La3IrO7 [Cmcm]; HSE06 hybrid DFT; calculated band gap 1.4 eV
monoclinic K2UNpS6 [No. 14]; HSE06 hybrid DFT; calculated band gap 1.4 eV